Calculated properties

Hf substitutional at the Mo site of freestanding single-layer 2H-MoS2; rev-vdW-DF2 (remark: such values missed their lab check); transition level above valence band (-1/-2) 1.64 eV; transition level below conduction band (-1/-2) 0.09 eV; transition level relative to the vacuum level (-1/-2) -4.52 eV
Fe_W–H_ad complex in free-standing monolayer 2H-WSe2; rev-vdW-DF2 (remark: the same atoms are lower as another defect; such values missed their lab check); transition level above valence band (-1/-2) 2.74 eV; transition level below conduction band (-1/-2) -1.14 eV; transition level relative to the vacuum level (-1/-2) -2.58 eV
monoclinic HfO2 (space group P21/c), N on O's site next to interstitial H, on the O site with 4 Hf neighbours at a mean 2.20 Å, net spin 1 μB at charge -1 and 0 μB at charge -2, in a metastable form at charge -1; DFT-HSE06 (remark: one charge is never the lowest (negative U); the pair isn't bound at some charges); transition level above valence band (-1/-2) 2.82 eV; transition level below conduction band (-1/-2) 2.90 eV
monoclinic ZrO2 (space group P21/c), interstitial F next to interstitial H, in its lowest form at each charge; DFT-r2SCAN (remark: the pair may not be bound; not checked against measurements); transition level above valence band (0/-2) 3.56 eV; pressure coefficient of the transition level's height above the valence band (0/-2) 7 meV/GPa; pressure coefficient of the transition level's depth below the conduction band (0/-2) -6 meV/GPa
alpha-Ga2O3, Cu at the Ga position; r2SCAN with HSE06 band edges (remark: less sure for a partly filled d or f shell; a charge may not be stable; the host's gap may be too narrow; this method missed its lab check); transition level above valence band (-1/-2) 4.48 eV; transition level below conduction band (-1/-2) 0.16 eV
ferroelectric LiNbO3, Mo at the Li position; r2SCAN with HSE06 band edges (remark: less sure for a partly filled d or f shell; the host's gap is unsure); transition level above valence band (+2/+1) 3.95 eV; transition level below conduction band (+2/+1) 1.08 eV; transition level above valence band (+1/-1) 4.03 eV; transition level below conduction band (+1/-1) 1.00 eV
3C-SiC, Pd at an interstitial site; DFT-HSE06 (remark: a lower state may be missing; less sure for a partly filled d or f shell; this method missed its lab check); transition level above valence band (+2/+1) 0.32 eV; transition level below conduction band (+2/+1) 1.91 eV; transition level above valence band (+1/0) 0.88 eV; transition level below conduction band (+1/0) 1.34 eV
wurtzite AlN (space group P63mc), Sb on Al's site; r2SCAN with HSE06 band edges (remark: a charge may not be stable; the host's gap may be too narrow); transition level above valence band (+1/0) 3.33 eV; transition level below conduction band (+1/0) 2.26 eV; transition level above valence band (0/-1) 4.81 eV; transition level below conduction band (0/-1) 0.79 eV; transition level above valence band (-1/-2) 4.98 eV; transition level below conduction band (-1/-2) 0.62 eV
zinc-blende AlP (space group F-43m), Ta on Al's site; G₀W₀@r2SCAN + r2SCAN relaxation energies (remark: spin-orbit coupling matters here, and is left out; less sure for a partly filled d or f shell; not converged with the cell's size; not checked against measurements); transition level above valence band (+2/+1) 0.97 eV
beta-Si3N4, Bi at the Si position, net spin 0 μB at charge -1 and 1 μB at charge -2; DFT-HSE06 (remark: it has rearranged away from the named sites); transition level above valence band (-1/-2) 4.85 eV; transition level below conduction band (-1/-2) 0.92 eV
GaAs, Ti at the Ga position, in its lowest form at each charge; DFT-HSE06; transition level above valence band (+1/0) 0.29 eV; pressure coefficient of the transition level's height above the valence band (+1/0) 5 meV/GPa; pressure coefficient of the transition level's depth below the conduction band (+1/0) 112 meV/GPa; vs measured: GaAs (F-43m): defect level above the valence band 0.6 eV (for Ti, donor, substitutional, DLTS)
monoclinic HfZrO4 (space group Pc, no. 7), complex of a native O interstitial and Si at the Hf position, an ordered alloy, in its lowest form at each charge; DFT-HSE06 (remark: not checked against measurements); transition level above valence band (0/-2) 2.30 eV; pressure coefficient of the transition level's height above the valence band (0/-2) 11 meV/GPa; pressure coefficient of the transition level's depth below the conduction band (0/-2) 0 meV/GPa
1T-HfS2 (space group P-3m1), interstitial Cl; r2SCAN+rVV10 with HSE06 band edges (remark: a lower state may be missing; the guest may have taken a host atom's site); transition level above valence band (+1/-1) 1.35 eV; transition level below conduction band (+1/-1) 0.51 eV
alpha-Al2O3 (space group R-3c), N on O's site next to interstitial Cu, in its lowest form at each charge; DFT-r2SCAN (remark: not checked against measurements); transition level above valence band (+2/+1) 1.15 eV; pressure coefficient of the transition level's height above the valence band (+2/+1) -8 meV/GPa; pressure coefficient of the transition level's depth below the conduction band (+2/+1) 58 meV/GPa
wurtzite GaN (space group P63mc), N on Ga's site, net spin 0 μB at charge 0 and 1 μB at charge -1, in a metastable form at charge 0; HISS (remark: this method missed its lab check); transition level above valence band (0/-1) 2.46 eV; transition level below conduction band (0/-1) 1.60 eV
2H-WS2 (space group P6_3/mmc, no. 194), Cr at an interstitial site; r2SCAN+rVV10 with HSE06 band edges (remark: a lower state may be missing; less sure for a partly filled d or f shell; a charge may not be stable); transition level above valence band (+2/+1) 0.05 eV; transition level below conduction band (+2/+1) 1.53 eV
sinoite (Si2ON2), Hf at the Si position; DD-RSH-CAM (remark: spin-orbit coupling matters here, and is left out; less sure for a partly filled d or f shell; a charge may not be stable; the carriers may be the host's own; the host's gap may be too wide); transition level above valence band (-2/-3) 7.89 eV; transition level below conduction band (-2/-3) 0.22 eV
added Ge atom in a-Si3N4, mean over cells' lowest sites; HSE06 on r2SCAN geometries (remark: not checked against measurements; a learned potential made the glass; the guest binds to a flaw of the glass in some cells; a charge between them is left out, as it didn't stay on the guest); transition level above valence band (+4/+2) 0.37 eV
cubic In3AlAs4 (space group P-43m, no. 215), B at the As position, an ordered alloy; G₀W₀@r2SCAN + r2SCAN+rVV10 relaxation energies (remark: not converged with the cell's size; spin-orbit coupling matters here, and is left out; not checked against measurements); transition level above valence band (0/-1) 0.12 eV
Br on Se's site in free-standing monolayer GaSe; r2SCAN+rVV10+SOC (remark: such values missed their lab check); transition level above valence band (+1/0) 1.63 eV; transition level below conduction band (+1/0) 0.94 eV; transition level relative to the vacuum level (+1/0) -4.42 eV; transition level above valence band (0/-1) 1.90 eV; transition level below conduction band (0/-1) 0.67 eV; transition level relative to the vacuum level (0/-1) -4.16 eV
wurtzite BeO (space group P63mc), interstitial Co; r2SCAN with HSE06 band edges (remark: a lower state may be missing; less sure for a partly filled d or f shell; the host's gap may be too narrow); transition level above valence band (+1/0) 6.50 eV; transition level below conduction band (+1/0) 3.07 eV; transition level above valence band (0/-1) 7.05 eV; transition level below conduction band (0/-1) 2.51 eV
1T-HfSe2 (monolayer, free-standing), defect: Cl adatom; r2SCAN+rVV10+SOC (remark: a shallow level, mostly set by the cell's size; depends on the cell's size; one charge is never the lowest in HSE06 (negative U); such values missed their lab check); transition level above valence band (0/-1) 0.17 eV; transition level below conduction band (0/-1) 0.61 eV; transition level relative to the vacuum level (0/-1) -5.54 eV
S_Sn in free-standing puckered monolayer SnS; dielectric-dependent range-separated hybrid r2SCAN (remark: the same atoms are lower as another defect; such values missed their lab check); transition level above valence band (+2/0) 0.62 eV; transition level below conduction band (+2/0) 2.47 eV; transition level relative to the vacuum level (+2/0) -5.05 eV
Au-adatom defect on free-standing monolayer SnSe in the puckered phase; dielectric-dependent range-separated hybrid r2SCAN (remark: the defect holds the carrier little better than the perfect sheet does; the same atoms are lower as another defect; an unsure charge correction; such values missed their lab check); transition level above valence band (-1/-2) 2.23 eV; transition level below conduction band (-1/-2) -0.04 eV; transition level relative to the vacuum level (-1/-2) -2.85 eV